CaPd7Bi2 (space group I4/mmm)
functional: r2SCAN
real part of the dielectric function at 633 nm: -2.0
absorptive part ε_2 of the complex permittivity for 633 nm light: 23

Ag2CuNiF6 (space group #14)
functional: r2SCAN+U
electron DOS effective mass: 14 m_e
effective density of states for electrons at T = 300 K: 1.3e+21 cm^-3
energy of the next same-spin conduction band above the lowest conduction band: 1.78 eV
hole effective mass m_h*: 11 m_e
density-of-states mass m_d* for holes: 11 m_e
N_V (300 K): 9.2e+20 cm^-3

La4AuGe (space group Pnma)
functional: r2SCAN
La–Au nearest-neighbor distance: 3.04 Å
La–Ge nearest-neighbor distance: 3.10 Å

MgSnSi2O6 (space group #15)
functional: r2SCAN
Si-site V_zz: -2.90 ×10²¹ V/m²
(V_xx − V_yy)/V_zz at the Si site: 0.38

Nb3AsTe3 (space group P63/m)
functional: r2SCAN
n(Nb 4d) per atom summed over filled states: 4.4
occupied Nb 4d band centre relative to E_F: -2.58 eV
n(As 4s) per atom summed over filled states: 1.5
occupied As 4s band centre relative to E_F: -11.70 eV
n(As 4p) per atom summed over filled states: 3.6
occupied As 4p band centre relative to E_F: -3.86 eV

Hf2FeAl3 (space group #166)
functional: r2SCAN
shear modulus: 99.5 GPa
Young's modulus E: 238 GPa
Poisson's ratio ν: 0.20
calculated density: 8.30 g/cc
bulk modulus B: 132 GPa
elastic anisotropy index Aᵁ: 0.00

C8H10N4OS2 (space group P21)
functional: r2SCAN+rVV10 shifted to the HSE06 gap
theoretical E_onset − E_g: 0.52 eV
direct-transition absorption onset at α = 10 × 10⁴ cm⁻¹: 4.21 eV
linear absorption coefficient (direct transitions, 589 nm): 0.00 per μm
η_max of an ideal 0.5 μm thick solar cell (direct transitions only): 6.1 %

Gd3CmZr4O14 (space group #166)
functional: r2SCAN
formation energy: -3.73 eV/atom